DFT results

Within DFT-HSE06, a vacant Hf site (Va(Hf)) in ZrHfO4 (space group No. 7) (polar orthorhombic phase, Hf and Zr in alternate (001) planes, charge -1, spin 1/2, about C1 symmetry, nucleus: Zr with 7 O at 2.04 to 2.29 Å, 5.12 Å from the atom with the most spin) (remark: the state is in doubt; the sign means little, as η is near 1) is found to have a ⁹¹Zr quadrupole coupling constant C_Q of 27.4 MHz and a η_Q of 0.98.

Within PBEsol on HSE06 geometries, a F-for-O substitution (F(O)) in monoclinic ZrO2 (space group No. 14) (charge 0, spin 1/2, on the O site with 3 Zr at a mean 2.09 Å, about C1 symmetry, nucleus: Zr with 7 O at 2.06 to 2.29 Å, 5.73 Å from the atom with the most spin) (remark: not checked against measurements) is found to have a ⁹¹Zr quadrupole coupling constant C_Q of -23.8 MHz.